{"formula": "InGaZnO4 in the amorphous state", "case": "Zn atom (bonded to 5 O at 1.94 to 2.33 Å), defect-free, melt-quenched sample 5", "xc": "r2SCAN with semicore states", "remark": "such values missed their lab check; a learned potential made the glass", "nuclear quadrupole coupling constant C_Q of ⁶⁷Zn [MHz]": -32.5}